Task: estimate the HSE06 hybrid DFT result for monoclinic ordered GaP<sub>0.25</sub>As<sub>0.25</sub>Sb<sub>0.5</sub> (space group Cm) (ε<sub>biax</sub> = +1.6% in the (001) plane).
Answer: calculated direct gap E<sub>g</sub>,dir 0.963 eV